Computed values

formula; symmetry; case; theory; remark; result
Ca6In2O; Fm-3m; -; HSE03; -; average volume per atom 27.9 Å3/atom
NaScSe2; No. 156; on the lattice of CuScSe2; PBEsol; doubtful; electron effective mass 0.97 m0
BiIO; -; 2D form; WC; -; directionally averaged hole effective mass (harmonic mean) 0.480 m0
NaLi2MoO4; I-42m; -; r2SCAN; -; "maximum local spin moment 0.737 Bohr magnetons; median energy of optical excitations 7.403 eV"